First-principles data

NiBiSe (P2_13)
functional: r²SCAN
DOS within ~0.4 eV of EF: 0.479 states/eV per atom

MnNiZn6 (P4/mmm)
functional: r2SCAN+rVV10
DOS within ~0.4 eV of EF: 0.324 states/eV per atom
spin polarisation in the vicinity of the Fermi level: -7.66 %
largest on-site spin moment: 3.570 μB